According to r2SCAN meta-GGA, Ni$_4$CoFeTa$_2$ (Cmmm) has an E$_f$ of -0.19 eV per atom.